At the PBEsol on HSE06 geometries level, a complex of oxygen-site nitrogen and a lanthanum monovacancy (NO–VLa) in hexagonal La₂O₃ (charge -3, spin 1/2, on the O site with 6 La at a mean 2.73 Å, about C1 symmetry, nucleus: La with 6 O at 2.37 to 2.78 Å and 1 N at 2.42 Å, 2.42 Å from the atom with the most spin) (remark: the isotropic part lacks core polarization) shows an A_iso(¹³⁹La) of 214 MHz and a lanthanum-139 axial hyperfine parameter b (with A∥ = a + 2b) of 75.2 MHz.